First-principles data

Calculations on tetragonal Mg2MoRu in P4mm, no. 99 with r²SCAN yield a states at the Fermi level of 0.30 per eV per atom.
Calculations on Mg5Al in P1 with r²SCAN yield a states at the Fermi level of 0.39 per eV per atom.
With r²SCAN, we obtain for orthorhombic AsBCa2Pd6 in Pmmn, no. 59 a states at the Fermi level of 0.35 per eV per atom.
Calculations on hexagonal LaMg6Y in P-6m2, no. 187 with r²SCAN yield a states at the Fermi level of 0.85 per eV per atom.